Computed values

Formula  Case  Method  Shortest bond from adsorbate Rh to surface Rh [Å]  Shortest bond from adsorbate Cl to surface Rh [Å]  Rh-Cl bond length within the adsorbate [Å]
RhCl adsorbed on Rh(111) precovered with 3.0 Cl per nm²  1.01 nm² cell  rev-vdW-DF2  2.44  2.43  2.34